Computed values

At the optB88-vdW on rev-vdW-DF2 geometries level, an ordered monolayer of the silanetriol C12H25F3O3Si (O-H* + R-Si(OH)3 → O-Si(OH)2R* + H2O, R = 12,12,12-trifluorododecyl) on α-quartz SiO2(0001) with 9.7 geminal silanols per nm² (remark: not checked against measurements; the silanes aren't cross-linked; a small difference, which magnifies errors; at one density or more, includes a rearrangement of the surface) shows a ΔE per added molecule (3.25 → 4.87 molecules/nm², ΔE < 0 favorable) of -1.9 eV. At the DD-PBE0 level, low-density amorphous InGaZnO4 (mass density 4.75 g/cm³) containing an H_i defect (168-atom supercell, sample 4) (remark: a learned potential made the glass; not checked against measurements) shows a (+1/-1) transition level below the conduction band minimum (most stable site for each charge state, hydride only for charge -1) of 0.17 eV and an EC − ε(+1/-1) with each charge state at its lowest-energy site of 0.35 eV.